Calculated properties

1. C4Ge3Ti [P3m1, #156]: GGA-PBEsol volume 12.2 A^3/atom
2. CN4Sn2 [Aea2, #41], +1.2% [001] uniaxial strain: r²SCAN first-shell N bond distance (max.) 2.044 angstrom, average lateral strain -0.107 %